First-principles data

crystal; space group; system; functional; remark; VBM depth below vacuum [eV]; observed
TiSSe; #160; 2D slab, number of layers: 1; PW91; -; 6.22; -
α-cristobalite SiO2; P41212; (001) surface, 8.9 Å film; revPBE; -; 7.90; SiO2 (amorphous): ionisation energy 9.4 eV
NaBaBi(10-10) slab; #189; 22.3-Å-thick slab; RPBE; -; 2.57; -
rock-salt PbTe(001) slab; #225; 16.4-Å-thick slab; PBE; -; 4.63; PbTe (Fm-3m): ionisation energy 5 eV (photoemission threshold)
GeSiO4(100) slab; #31; 5.6-Å-thick slab; LDA; -; 8.44; -
MgZnO2; R-3m; (11-20) surface, 8.9 Å film; PBEsol+D3(BJ); -; 4.77; -
rutile MgF2; P42/mnm; (001) surface, 7.5 Å film; HSE06@PBE; -; 9.59; -
Ga4P2AsSb(11-20) slab; #160; 8.1-Å-thick slab; PBE; -; 4.97; -
Li3Sb; Fm-3m; (110) surface, 9.3 Å film; PBEsol; -; 3.83; Li3Sb (α, Na3As type, P63/mmc): ionisation energy 3.9 eV (photoemissive threshold)
BiSbSe2Te; #12; 2D slab, 2-layer slab; PBE0@PBE; -; 5.75; -
AlGaCl6; -; Pb substituting for Ga in a sheet, 1 in 4; r2SCAN; -; 6.98; -
Hf3SSe3Te2; #8; 2D slab, 2-layer slab; rev-vdW-DF2; doubtful; 5.13; -